Calculated properties

chromium fluoride CrF5 in C2/c, substitutional chlorine impurity at the fluorine site (Cl_F) (site 2 of 3), 1/30 substitution by HSE -> theoretical gap between the highest occupied and lowest unoccupied levels 1.492 eV, total spin moment per cell 6 μ_B, highest spin moment of any atom 1.492 μ_B
Ga6SbAs5 in P31m by DFT-LDA -> theoretical gap between the highest occupied and lowest unoccupied levels 0.000 eV
Cu2ZnSiS2Te2 in Fmm2, substitutional selenium impurity at the sulfur site (Se_S), 1/8 substitution by GGA-PBEsol -> theoretical gap between the highest occupied and lowest unoccupied levels 0.112 eV, theoretical widest band gap in the vicinity of the Fermi level 0.244 eV
ordered AlP0.75As0.25 in Amm2, neutral vacant arsenic site (Va_As), 32-atom supercell by HSE (remark: doubtful) -> theoretical gap between the highest occupied and lowest unoccupied levels 0.354 eV
WSTe in P-6m2, substitutional chlorine impurity at the tellurium site (Cl_Te), 1/8 substitution by HSE06+D3(BJ) -> theoretical gap between the highest occupied and lowest unoccupied levels 0.000 eV
Ga3PAsSb in P1, neutral P vacancy (site 1 of 2), 24-atom cell by SOGGA -> theoretical gap between the highest occupied and lowest unoccupied levels 0.000 eV
AgBC4N4 in P-43m, Cl substituting for C, 6.25% Cl by HSE (remark: doubtful) -> theoretical gap between the highest occupied and lowest unoccupied levels 1.871 eV, highest spin moment of any atom 1.060 μ_B
In5GaP4Sb2 in C222, neutral Sb-on-In antisite (site 1 of 3), 24-atom cell by r²SCAN+D3(BJ)-ATM -> theoretical gap between the highest occupied and lowest unoccupied levels 0.000 eV